Crystal	Space group	Case	Method	Density of states within about 0.2 eV of the Fermi level [states/eV per atom]
hexagonal Nb₂IrAl₃ intermetallic	P6₃/mmc	(101̄0) surface plane, d_slab = 8.9 Å	r2SCAN meta-GGA	0.459